Crystal; System; Method; Remark; Result
P in place of one Si atom in the top plane of the Mo/Si-terminated tetragonal MoSi2(110) surface; -; r2SCAN+rVV10 on rescaled rev-vdW-DF2 geometries; the same calculation in rev-vdW-DF2 missed its lab check on pure metals; "E_form(P_Si) with respect to PH3(g) − 3/2 H2(g) and solid Si -0.23 eV; energy change on moving the impurity to this site from an equivalent site 4.5 Å below the surface -0.27 eV"
Rh(111) with one Rh atom 2.2 Å below the surface replaced by Cl; -; r2SCAN+rVV10 on rescaled rev-vdW-DF2 geometries; "the same calculation in rev-vdW-DF2 missed its lab check on pure metals; the slab may have a lower magnetic state"; "substitution energy of Cl for Rh (Cl referenced to gas-phase HCl minus ½ H2, Rh to solid Rh) 3.56 eV; energy change on moving the impurity to this site from an equivalent site 4.3 Å below the surface -0.08 eV"
one Nb dopant at a first-layer Ir lattice site of the Ir(111) slab; -; BEEF-vdW on rescaled rev-vdW-DF2 geometries; the same calculation in rev-vdW-DF2 missed its lab check on pure metals; "formation energy of substitutional Nb on the Ir site (referenced to the elemental solids) -1.76 eV; energy change on moving the impurity to this site from an equivalent site 4.4 Å below the surface 0.27 eV"
F-doped stepped Mo(321) (one dopant atom on the Mo site 4.0 Å below the surface); F relaxes off the site; r2SCAN+rVV10 on rescaled rev-vdW-DF2 geometries; the same calculation in rev-vdW-DF2 missed its lab check on pure metals; substitution energy of F for Mo (F referenced to gas-phase HF minus ½ H2, Mo to solid Mo) 3.76 eV
single Br-for-Ni substitution 4.2 Å under the mixed Al–Ni termination of NiAl(110); -; rev-vdW-DF2; this method missed its lab check on pure metals; ΔE_sub for μ(Br) = E(HBr gas) − ½ E(H2 gas) and μ(Ni) = E(FM solid Ni) 4.73 eV
N in place of one Ti atom in the top plane of the Si/Ti-terminated C54-TiSi2(131) surface; axes a < b < c, N relaxes off the site; BEEF-vdW on rescaled rev-vdW-DF2 geometries; "the same calculation in rev-vdW-DF2 missed its lab check on pure metals; metastable, as the impurity lies lower away from the site"; "E_form(N_Ti) with respect to NH3(g) − 3/2 H2(g) and solid Ti 1.87 eV; energy change on moving the impurity to this site from an equivalent site 4.6 Å below the surface -2.59 eV"
I in place of one Si atom 3.3 Å below the Ni/Si-terminated NiSi(010) surface; axes b < a < c; r2SCAN+rVV10 on rescaled rev-vdW-DF2 geometries; the same calculation in rev-vdW-DF2 missed its lab check on pure metals; "substitution energy of I for Si (I referenced to gas-phase HI minus ½ H2, Si to solid Si) 3.79 eV; energy change on moving the impurity to this site from an equivalent site 5.0 Å below the surface -0.08 eV"
Si-terminated CoSi2(111) surface with one Si atom at 6.1 Å depth replaced by Ru; -; rev-vdW-DF2; "this method missed its lab check on pure metals; the thin clean slab is slightly more stable with its upper planes slid"; formation energy of substitutional Ru on the Si site (referenced to the elemental solids) 0.38 eV
Ga-doped stepped Ru(10-15) (one dopant atom on the Ru site 2.3 Å below the surface); -; r2SCAN+rVV10 on rescaled rev-vdW-DF2 geometries; the same calculation in rev-vdW-DF2 missed its lab check on pure metals; "E_form(Ga_Ru) with respect to GaH3(g) − 3/2 H2(g) and solid Ru -2.04 eV; energy change on moving the impurity to this site from an equivalent site 3.9 Å below the surface -0.28 eV"
Zn in place of one W atom 4.6 Å below the W(100) surface; -; r2SCAN+rVV10 on rescaled rev-vdW-DF2 geometries; the same calculation in rev-vdW-DF2 missed its lab check on pure metals; formation energy of substitutional Zn on the W site (referenced to the elemental solids) 1.46 eV
Mg in place of one Si atom in the top plane of the Si-terminated MnP-type RhSi(011) surface; axes b < a < c; RPBE on rescaled rev-vdW-DF2 geometries; the same calculation in rev-vdW-DF2 missed its lab check on pure metals; "formation energy of substitutional Mg on the Si site (referenced to the elemental solids) 0.49 eV; energy change on moving the impurity to this site from an equivalent site 4.2 Å below the surface -1.03 eV"